First-principles data

Calculations on Cu_i at the core of the undissociated screw dislocation in silicon (space group Fd3̄m) (Burgers vector 1/2⟨110⟩, line along ⟨110⟩, core structure: glide set, reconstructed with a double period, one defect per 15.4 Å of line) with r²SCAN yield a nearest-neighbour distance of Cu in the bulk, charge state +1 of 2.42 Å and a q_Löwdin(Cu), bulk, defect charge +1 of 0.88 e.

Calculations on interstitial copper at the 30° Shockley partial with an gallium core in gallium arsenide (space group F4̄3m) (Burgers vector 1/6⟨112⟩, line along ⟨110⟩, glide plane (111), core structure: glide set, with its core atoms paired along the line, one defect per 16.0 Å of line) with r²SCAN yield a shortest interatomic distance to Cu at the core in charge state +1 of 2.5 Å, a Löwdin charge on Cu at the dislocation core in charge state +1 of 0.73 e, a distance r from the core center, most stable site, charge state +1 of 0.5 Å and an excess Voronoi cell volume in the defect-free core at its preferred segregation site (charge state +1) of 3.1 %.